DFT results

With DD-PBE0 on HSE06 geometries, we obtain for the nitrogen-calcium pair (N_O–Ca_Hf) in monoclinic hafnium dioxide (charge -2, spin 1/2, on the O site with 4 Hf at a mean 2.20 Å, about C1 symmetry, nucleus: Hf with 6 O at 2.04 to 2.30 Å and 1 N at 2.14 Å, 2.14 Å from the atom with the most spin) (remark: the isotropic part lacks core polarization) an isotropic component of the ¹⁷⁷Hf hyperfine tensor of -18.9 MHz and a ¹⁷⁷Hf anisotropic hyperfine parameter b (A∥ = a + 2b) of 1.00 MHz.

Calculations on the band of the skeletal bend at CH bonded to two C and Hf (mixed with the skeletal bend at Hf bonded to 11 C and O; the highest in wavenumber of 3 such; 2 modes per cell) at the reacting site after the step O-H* + Hf(MeCp)2Me(OMe) → O-Hf(MeCp)2Me* + MeOH on α-cristobalite SiO2(101) with 4.9 single silanols per nm² (1.6 nm² cell) with rev-vdW-DF2 (remark: such values missed their lab check in r2SCAN+rVV10; the product may have lower forms) yield a mean harmonic wavenumber weighted by IR intensity of 844 cm⁻¹.

With r²SCAN with half a core hole, we obtain for the mean spectrum of 8 random O atoms in a-InGaZnO4 at a low density of 5.24 g/cm³ (pristine structure from quench run 6, 1 eV line broadening, absolute energy scale set by the measured peak of ZnO) (remark: not checked against measurements; a learned potential made the glass) an O K-edge peak absorption cross section (single peak) of 1.18 Mb.

With HSE06, we obtain for oxygen interstitial (O_i) in a-In-Ga-Zn-O with In:Ga:Zn = 3:2:1 (at a site where it rests at charge 0 as a peroxide ion, with O bonded to In at 2.28 Å, In at 2.43 Å, In at 2.49 Å, and O bonded to In at 2.14 Å, In at 2.20 Å, In at 2.43 Å, Fermi level at the conduction band minimum, against ½O2) (remark: a learned potential made the glass; not checked against measurements, and a related check on crystals missed; one site in one model) an E^f (q = 0) of 1.22 eV and an E^f (q = -2) of -1.45 eV.

With HSE06, we obtain for an erbium atom occupying an yttrium lattice site (Er_Y) in Al3N4Y [Cm, monoclinic] (atomically ordered alloy) a ZPL energy for electron capture by the +1 charge state of 3.29 eV, a Franck-Condon shift dFC for capture of an electron by a center of charge +1 of 1.03 eV, a mean energy of the phonons coupled to electron capture by a center of charge +1 of 56 meV, a classical NMP barrier (e⁻ capture, initial charge state +1) of 1.24 eV, a vertical emission energy for radiative electron capture by the +1 state of 2.26 eV and a 300 K emission peak width (FWHM) for capture of a CBM electron by the +1 charge state of 0.63 eV.

With optB88-vdW//rev-vdW-DF2, we obtain for the elementary step SiCl3OC(CH3)(CHC(CH3)(O))* → acac* + SiCl3* over the Co/Si-terminated CoSi2(110) slab (acac: acetylacetonate) (remark: the same calculation in rev-vdW-DF2 missed its lab check; only an estimate, as no saddle converged) an ETS relative to the gas-phase reactant of -1.36 eV.

Calculations on the yttrium-titanium pair (Y_Hf–Ti_Hf) in ordered Hf0.5Zr0.5O2 [Pc, monoclinic] (polar orthorhombic phase, Hf and Zr in alternate (001) planes, charge 0, spin 1/2, about C1 symmetry, nucleus: Y with 7 O at 2.14 to 2.55 Å, part of the defect, 4.67 Å from the atom with the most spin) with DD-PBE0 on HSE06 geometries (remark: a lower, rearranged state exists) yield a spin density integrated over the atom's Voronoi cell of 0.003 electrons.

With harmonic transition-state theory on optB88-vdW//rev-vdW-DF2, we obtain for the decomposition of TiCl4* to TiCl3* + Cl* over aluminum-terminated Al3Ti(110) with preadsorbed titanium (17.9 atoms/nm²) (surface cell area 1.4 nm²) (remark: the same calculation in rev-vdW-DF2 missed its lab check on clean surfaces' barriers; the surface itself rearranges; the program warned about an electronic state; it may split as it lands; may be too fast, as any rise to the separated fragments isn't counted) a log10 of the forward rate coefficient in s⁻¹ at 200 °C of 12.3, a log10 of the forward rate coefficient in s⁻¹ at 300 °C of 12.3 and a log10 of the forward rate coefficient in s⁻¹ at 400 °C of 12.3.

With r²SCAN+rVV10, we obtain for the band of the C-C stretch of CH3 bonded to C (2 modes per cell) at the reacting site after the step ZnEt2 → ZnEt* + Et* on Ru(0001) with no preadsorbed species (cell area 1.0 nm²) (remark: such values missed their lab check in r2SCAN+rVV10; the product may have lower forms) a mean harmonic wavenumber weighted by IR intensity of 993 cm⁻¹.

With harmonic transition-state theory on rev-vdW-DF2, we obtain for loss of SiH3 from adsorbed Si3H8, giving SiH3SiH2* and SiH3*, on Si-terminated NiSi2(111) already carrying 5.2 CH2CHCH2 per nm² (surface cell area 1.15 nm²) (remark: this method missed its lab check on clean surfaces' barriers; the surface itself rearranges; the layer has a lower arrangement that the search missed; the search may have missed a lower arrangement of the layer; no saddle, and the path may rise further) a log10 of the forward rate coefficient in s⁻¹ at 200 °C of -16.0, a log10 of the forward rate coefficient in s⁻¹ at 300 °C of -10.6 and a log10 of the forward rate coefficient in s⁻¹ at 400 °C of -6.8.

Calculations on the dissociation of adsorbed MoO2Cl2 into adsorbed MoO2Cl and Cl on CH3-precovered Mo(321) (7.2 CH3 per nm²) (surface cell area 1.11 nm²) with RPBE//rev-vdW-DF2 (remark: the barrier may be too high, as the path starts above the reactants' lowest state; the layer rearranges into a higher form than its reference, and a lower one may exist; the search may have missed a lower arrangement of the layer; no saddle was found on the path) yield an apparent barrier along the proposed path, referenced to the gas-phase reactant of -0.31 eV.

With rev-vdW-DF2, we obtain for CH3C(CH2)NCHCHN_ads → CH2C(CH2)NCHCHN_ads + H_ads on aluminum-terminated NiAl(100) (remark: this method missed its lab check) an Ea from the adsorbed reactant of 1.08 eV.

With r2SCAN, we obtain for the oxygen-nitrogen pair (O_i–N_Ge) in germanium (at the measured lattice, charge 0, C1 symmetry, local vibrational mode: the 2nd highest of 4) (remark: the cell may be too small) a harmonic ¹⁶O → ¹⁸O isotope shift for the defect O atom of -1.0 cm⁻¹ and an isotopic shift in harmonic frequency on replacing the defect's ¹⁴N with ¹⁵N of -19.3 cm⁻¹.

With r²SCAN on r²SCAN+rVV10 geometries, we obtain for intact adsorbed SF4 on Ir(111), with a quarter layer of O in fcc hollows (2×2) (coverage 0.98 per nm²) (remark: at best metastable, as a reacted form is lower) an electron work function (EWF) with adsorbate of 5.72 eV.

With r²SCAN+rVV10, we obtain for a palladium interstitial (Pd_i) in cadmium(II) telluride a net atomic charge of Pd from Bader analysis, defect charge state +1 of -0.19 e and a net atomic charge of Pd from Bader analysis, defect charge state 0 of -0.28 e.

Calculations on a niobium atom occupying a zirconium lattice site (Nb_Zr) in m-zirconium oxide (charge 0, spin 1/2, about C1 symmetry, nucleus: O with 1 Nb at 2.00 Å and 2 Zr at 2.10 to 2.15 Å, 2.0 Å from the atom with the most spin) with HSE06 yield a ¹⁷O principal hyperfine coupling constant (smallest in magnitude) of -3.16 MHz, a ¹⁷O A-tensor eigenvalue of intermediate magnitude of 6.08 MHz, a largest-magnitude principal value of the ¹⁷O hyperfine tensor of 9.57 MHz and a core-polarization contribution to the ¹⁷O isotropic hyperfine coupling constant of 0.25 MHz.

Calculations on tantalum mononitride [P-6m2, hexagonal] (WC-type, uniaxial compression along [0001], other stress components relaxed) with PBEsol (remark: past the first instability in r2SCAN) yield a true compressive stress at 20% compression of 265.2 GPa.

Calculations on Mn on Ga's site next to interstitial Li in wurtzite GaN [P63mc] (charge +1, spin 2, about C1 symmetry, nucleus: Ga with 4 N at 1.88 to 2.00 Å and 1 Li at 2.33 Å, 3.39 Å from the atom with the most spin) with r²SCAN on HSE06 geometries (remark: the isotropic part lacks core polarization; in a test radical the isotropic part was over 25% off the all-electron value) yield an isotropic hyperfine parameter a(⁶⁹Ga) of 27.3 MHz and a ⁶⁹Ga anisotropic hyperfine parameter b (A∥ = a + 2b) of 1.63 MHz.

Calculations on a barium atom occupying a gallium lattice site (Ba_Ga) in monoclinic gallia (tetrahedrally coordinated Ga site, q = -1, defect density 1e20 cm⁻³, at 300 K, within the relaxation time approximation, without free-carrier scattering) with r²SCAN + T-matrix and Boltzmann transport (remark: this method missed its lab check on dopants that give free carriers; the defect's scattering is probably a little low) yield a vibrational frequency below which modes carry 50% of the phonon heat flux of 2.3 THz and a phonon mean free path ℓ at which the normalised accumulated κ is 50% of 34 nm.

Calculations on the dissociation of adsorbed Rh(CH2CHCH2)(CO)2 into adsorbed Rh(CH2CHCH)(CO)2 and H on CH2CHCH2-precovered Rh(111) (2.0 CH2CHCH2 per nm²) (surface cell area 1.01 nm²) with harmonic transition-state theory on r²SCAN+rVV10//rev-vdW-DF2 (remark: the same calculation in rev-vdW-DF2 missed its lab check on clean surfaces' barriers; the slab's lower magnetic state isn't used; may be too fast, as any rise to the separated fragments isn't counted) yield a log10 of the forward rate coefficient in s⁻¹ at 200 °C of 7.0, a log10 of the forward rate coefficient in s⁻¹ at 300 °C of 8.0, a log10 of the forward rate coefficient in s⁻¹ at 400 °C of 8.8 and a log10(sr) at 300 °C, with sr the reactive sticking coefficient without blocking by the layer of 0.0.

With HSE06, we obtain for an O vacancy with added H near the interface of monoclinic HfO2(001) on amorphous SiO2 (0.5 Å into the monoclinic HfO2 from interface 2) (remark: one site in one model; not checked against measurements) a H binding energy at fixed charge state q = 0 (free-atom reference, positive = bound) of 2.15 eV, a H binding energy at fixed charge state q = -1 (free-atom reference, positive = bound) of 3.43 eV and a binding energy (positive if bound) relative to a free H atom (Fermi level at the CBM of monoclinic HfO2) of 3.43 eV.

With transition-state theory on r²SCAN+rVV10 with rev-vdW-DF2's prefactor, we obtain for a single Pd adatom on the bare Ti termination of TiN(111) (remark: this method missed its lab check on barriers; the program warned about an electronic state; the slab's magnetism may be an artefact) a surface-diffusion hop rate per path, lowest-barrier direction, 25 °C of 7.7e+09 s⁻¹ and a surface-diffusion hop rate per path, lowest-barrier direction, 100 °C of 2.2e+10 s⁻¹.

With r²SCAN+rVV10, we obtain for monoclinic (P21/c) ZrO2 with Sn on 6.25% of the cation sites (clamped to the polar phase's (111) plane at +2% biaxial strain, in its own lowest orientation, one quasi-random Zr30Sn2O64 cell) a mean Bader charge on Sn atoms of 2.60 e, a mean Bader charge on Zr atoms of 2.68 e and a mean Bader charge on O atoms of -1.34 e.

Calculations on the homogeneous gas reaction in which WH2F4 and BH3 swap ligands to yield WH3F3 and BH2F with ωB97X-D3(BJ) yield an interatomic distance R(W-H) of the newly created bond in the first product of 1.72 Å, a W-H Mayer BO (bond formed, product 1) of 0.82, a net atomic charge of W in the first product by Hirshfeld partitioning of 0.69 e, a new B–F bond length in the second product of 1.32 Å, a Mayer bond index for the B-F bond formed in the second product of 1.21 and a B Hirshfeld charge (product 2) of 0.26 e.

Calculations on the O atom (of those within 4 Å) whose 1s level changes most at an O vacancy (charge 0) in amorphous indium gallium zinc oxide with an atomic ratio of In:Ga:Zn = 1:4:1 with r2SCAN (remark: such values missed their lab check; a learned potential made the glass; some sites may ionize in a larger cell; some sites include a lasting rearrangement of the glass) yield a size of the quadrupole coupling C_Q of ¹⁷O, mean over the 3 sites where it's bonded to 1 In, 1 Ga and 1 Zn of 5.11 MHz.

Calculations on one impact of a neutral 50 eV Ar atom on reconstructed β-Si3N4(0001) surface, free of adsorbates (75° off-normal incidence, trajectory 1.55 Å from N 0.5 Å beneath the top and 1.64 Å from Si 0.9 Å beneath the top, 0 K substrate, depths referenced to the uppermost host atom, positive downward, negative above it) with r²SCAN molecular dynamics (remark: one trajectory, not a mean) yield a potential energy gain after 0.8 fs of -0.01 eV, a potential energy gain after 5 fs of 0.00 eV, a potential energy gain after 9.2 fs of -0.01 eV, a potential energy gain after 13.4 fs of -0.03 eV, a potential energy gain after 17.6 fs of -0.05 eV and a potential energy gain after 21.7 fs of -0.03 eV.

Calculations on an O atom (neighbours Ga at 1.83 Å (which has 4 O), Zn at 1.95 Å (4 O), In at 2.08 Å (6 O); 1.52 Å from the defect) at an O vacancy (charge +2; the missing O was bonded to 2 In and 1 Ga; nearest metals Ga at 2.2 Å, In at 2.3 Å, In at 2.4 Å, Zn at 3.0 Å and In at 3.0 Å) in amorphous indium gallium zinc oxide with an atomic ratio of In:Ga:Zn = 4:1:1 with LAK on r²SCAN geometries (remark: such values missed their lab check; a learned potential made the glass; includes a lasting rearrangement of the glass) yield a C_Q (e²qQ/h) of ¹⁷O of 4.24 MHz and a ηQ of 0.33.

Calculations on the gas-phase protolysis Ta(CH3)3Cl2 + CH3CH2OH → Ta(CH3CH2O)(CH3)2Cl2 + CH4 with ωB97X-D3(BJ) yield an entropy of reaction at 298 K and 1 bar of -23.3 J/(mol K) and a ΣZPE(products) − ΣZPE(reactants) of 2.2 kJ mol⁻¹.

With DD-PBE0 on r²SCAN geometries, we obtain for an extra Rh atom in amorphous MgAl2O4 (Fermi level at mid-gap) (remark: not checked against measurements; a learned potential made the glass) an energetically favoured charge state of 1 e.

With HSE06 on r²SCAN geometries, we obtain for an O atom (bonded to 4 Zn; 3.50 Å from the defect) at interstitial H (charge +1; as a hydroxyl; nearest metals Zn at 2.3 Å, Zn at 2.4 Å, Ga at 2.5 Å, Zn at 2.6 Å and Ga at 2.7 Å) in amorphous indium gallium zinc oxide with an atomic ratio of In:Ga:Zn = 1:3:6 (remark: such values missed their lab check; a learned potential made the glass) a C_Q (e²qQ/h) of ¹⁷O of -1.32 MHz.

Calculations on a Si atom (bonded to 3 C and Cl) of intact adsorbed SiMe3Cl on bare zinc-blende ZnS(110) (coverage 0.82 per nm²) with r²SCAN ΔSCF on r²SCAN+rVV10 geometries (remark: its lab check passed, but had no case like this) yield a Si 2p3/2 core-level binding energy (CLBE, from the surface's pre-adsorption vacuum level, aligned to one measured peak) of 106.91 eV.

Calculations on Re-doped 2H-MoTe2 (P63/mmc, 12.5% of Mo sites substituted, 1.6×10²¹ cm⁻³) (bulk layered crystal, periodic neutral dopants, undoped r2SCAN+rVV10 lattice, site symmetry mm2, no SOC) with r²SCAN on r²SCAN+rVV10 geometries (remark: not checked against measurements; another form is close in energy, and other methods may prefer it) yield an Ec(K) − E_CBM in the undoped host of 0.139 eV, a valence-band maximum minus the K valence-valley energy, undoped host of 0.071 eV and a Δ depth of the K valence valley below the valence band edge, doped vs. undoped of -0.077 eV.